Simulation summary

When the reaction O-H* + Si(nPr)Cl3 → O-SiCl3* + C3H8 (first ligand exchange) on amorphous SiO2 with 4.1 OH per nm² (1.45 nm² cell) is calculated with rev-vdW-DF2//r²SCAN+rVV10 (remark: not checked against measurements; one patch of a glass that a learned potential made), the adsorption energy before reaction (negative if bound) is -0.74 eV, the reaction energy (from the separated reactants to the separated products) is -1.30 eV, the reaction energy (from the separated reactants to the adsorbed products, before desorption) is -1.58 eV and the desorption energy of the gaseous product is 0.28 eV.
When the reaction AsH3(g) → AsH2* + H* (dissociative adsorption; AsH2 goes to the Si atom and H to the Ge atom) at two bonded surface atoms (bare Si and bare Ge) on Si(110) with H termination away from the reaction site (1.25 nm² surface cell) is calculated with HSE06-D3(BJ)//r²SCAN+rVV10 with a CCSD(T) cluster correction (remark: not checked against measurements), the adsorption energy before reaction (negative if bound) is -0.83 eV and the reaction energy (from the separated reactants to the product) is -2.22 eV.
We ran rev-vdW-DF2//r²SCAN+rVV10 on the etch step (*Si)SiCl3 + HCl(g) → *SiH + SiCl4(g) (HCl breaking the last Si-Si back bond; once the site has reacted with 2 Cl2) on Si(100)-(2×1), with one Cl on each dimer atom (1.18 nm² cell) (remark: not checked against measurements; includes the strain of a crowded layer) and found that its adsorption energy before reaction (negative if bound) is -0.19 eV and its reaction energy (from the separated reactants to the separated products) is -2.74 eV.
We ran HSE06-D3(BJ)//r²SCAN+rVV10 on the etch step (*Ge)2(*GeBr)GeBr + Br2(g) → (*Ge)2GeBr2 + *GeBr2 (Br2 breaking the Ge-Ge dimer bond) on Br-terminated Ge(100)-(2×1) (one Br per dimer atom) (1.28 nm² surface cell) (remark: not checked against measurements) and found that its adsorption energy before reaction (negative if bound) is -0.30 eV and its reaction energy (from the separated reactants to the product) is -0.55 eV.
When the reaction (O)2Hf(NMe2)2* + H2O → (O)2Hf(NMe2)(OH)* + HNMe2 (co-reactant's ligand exchange; following O-H* + Hf(NMe2)4 → O-Hf(NMe2)3* + HNMe2 and then O-H* + O-Hf(NMe2)3* → (O)2Hf(NMe2)2* + HNMe2; the grafted Hf is bonded to four O of the surface) on monoclinic HfO$_{2}$($\bar{1}$11) ALD starting surface with 2.3 terminal hydroxyls and 2.3 bridging hydroxyls (OH) per nm² (1.31 nm² surface cell) is calculated with ωB97M-V//r²SCAN+rVV10 (remark: not checked against measurements), the adsorption energy before reaction (negative if bound) is -1.53 eV, the reaction energy (from the separated reactants to the separated products) is -0.48 eV, the reaction energy (from the separated reactants to the adsorbed products, before desorption) is -1.78 eV and the desorption energy of the gaseous product is 1.30 eV.